Simulation summary

AuAl2 [Fm-3m], Na on Au's site | r2SCAN | Bader charge on Na: 0.65 e | atomic magnetic moment of sodium: 0 Bohr magnetons | defect relaxation volume: 14.1 Å^3 | d_min(Na-Al): 2.82 Å
(La, Al) co-doped Ruddlesden-Popper Sr5Ti4O13 (2 La on Sr sites and 2 Al on Ti sites per 2 formula units), most stable ordering found, fully relaxed to zero stress, space group P-1, a ≤ b in the undistorted Ruddlesden-Popper cell | LDA (remark: the same calculation in r2SCAN+rVV10 missed its lab check) | frequency of the soft mode polarized along a: 144 cm⁻¹ | soft-mode frequency along the b axis: 144 cm⁻¹ | ω_soft (E ∥ c): 175 cm⁻¹ | soft-mode fraction of the ionic dielectric tensor component ε_ion,aa: 0.27 | relative weight of the soft mode in the phonon part of the permittivity (E ∥ b): 0.28 | ratio of the soft-mode dielectric strength to the ionic permittivity along c: 0.14
Si(111) with an on-top H monolayer (one per top Si) plus an additional 5.2 HF per nm², recoil ejection of F from the surface, outward normal impulse on an outermost fluorine atom bound to 1 surface silicon atom, recoil energy 8.741 eV, one trajectory in a 1.15 nm² simulation cell at 0 K | r2SCAN molecular dynamics | potential energy gain after 5.89 fs: 1.47 eV | potential energy gain after 12.63 fs: 3.28 eV | potential energy gain after 20.68 fs: 4.63 eV | potential energy gain after 29.68 fs: 5.52 eV | potential energy gain after 41.68 fs: 6.19 eV | potential energy gain after 55.18 fs: 6.49 eV
interfacial Ta in the Cu(111)/two-layer graphene coincidence supercell, substituting for Cu 0.7 Å from the interface plane, one solute atom per 0.66 nm², matched at 12:13 surface cells, rotated by 16.1°, graphene strained by -1.5% and -1.5% | r2SCAN+rVV10 (remark: not checked against measurements; an idealized interface, with no sites tried inside the graphene) | E_seg vs. substitutional solute in bulk Cu (E_seg < 0: segregation favored): -0.01 eV
HfZrO4 [Pc], La on Hf's site next to Y on Zr's site, an ordered alloy, in its lowest form at each charge | DD-r2SCAN (remark: the pair may not be bound; not checked against measurements) | E(-2/0) - E_VBM: 1.36 eV | rate of change with pressure of ET − EV for the (0/-2) level: 5 meV/GPa | pressure dependence of the (0/-2) level depth below EC, d(EC − ET)/dP: 9 meV/GPa
amorphous 5:1:6 indium-gallium-zinc oxide, O atom (bonded to 1 In and 3 Zn; 3.81 Å from the defect) at interstitial H (charge +1; as a hydroxyl; nearest metals Zn at 2.4 Å, Zn at 2.4 Å, In at 2.6 Å, Ga at 2.7 Å and In at 2.9 Å) | r2SCAN (remark: not checked against measurements; a learned potential made the glass; without the cell's charged background, about 0.2 eV higher per unit of positive charge; with the core hole its sign may differ) | initial-state oxygen 1s core-electron binding energy minus its mean value in the film without defects: 0.24 eV | ΔEB(O 1s, initial state) with respect to the same site in the defect-free cell: 0.11 eV
Mg3CdTe4 [P-43m], C in an interstitial position (C_i), ordered alloy, chemical potentials referenced to the elemental phases | HSE06 (remark: a lower state may be missing; not checked against measurements) | defect formation energy ΔHD,q (q = -1, EF = EV): 7.39 eV | defect formation energy ΔHD,q (q = -2, EF = EV): 9.83 eV
alpha-aluminum oxide [R-3c], C–La complex (CO–LaAl), charge +1, spin 1/2, about C1 symmetry, nucleus: Al with 5 O at 1.83 to 1.98 Å and 1 C at 2.26 Å, 2.26 Å from the atom with the most spin | HSE06 (remark: this charge is never the stable one; the isotropic part lacks core polarization) | isotropic hyperfine parameter a for ²⁷Al: 68.6 MHz | b(²⁷Al) = (A∥ − A_iso)/2: 8.15 MHz
baddeleyite (zirconium dioxide), F–F complex (F_O–F_i), charge +1, spin 1/2, on the O site with 3 Zr at a mean 2.09 Å, about C1 symmetry, nucleus: Zr with 6 O at 2.05 to 2.29 Å and 2 F at 2.25 to 2.30 Å, 2.29 Å from the atom with the most spin | HSE06 | ⁹¹Zr quadrupole coupling constant CQ: 33.7 MHz | η_EFG: 0.67 | N↑ − N↓ in the atom's Voronoi cell: -0.008 electrons | site-projected net spin of s character (PAW sphere): -0.001 electrons | d contribution to the site's PAW-sphere spin magnetisation: -0.006 electrons
vanadium mononitride [P-6m2], Pd diffusion via vacancies, N-substitutional, in a pair with V_N, rich limits at Δμi = 0 or zero vacancy formation energy, whichever is reached first, without other compounds | PBEsol on r2SCAN geometries (remark: the same calculation in r2SCAN missed its lab check; an upper bound; diffusion in real samples may be far faster) | Ea for diffusion, equilibrium cv, V-rich: 3.39 eV | Ea for diffusion, equilibrium cv, N-rich: 6.15 eV
Rh(CH2CHCH2)3* dissociation into Rh(CH2CHCH2)2* and CH2CHCH2* on I-precovered Rh(111) (3.8 I/nm²), 1.57 nm² surface supercell | harmonic transition-state theory on RPBE//rev-vdW-DF2 (remark: only an estimate, as no saddle converged) | lg(k_rev/s⁻¹) at 300 °C, site-normalised, unit coverages: 3.8
hexagonal lanthana [P-3m1], N atom occupying an O lattice site (NO), net magnetization 1 μB (q = 0), 0 μB (q = -1) | HISS (remark: such values missed their lab check) | vertical emission energy for radiative capture of an electron by the defect in charge state 0: 1.94 eV | vertical photoionisation energy for electron release from charge state -1: 3.78 eV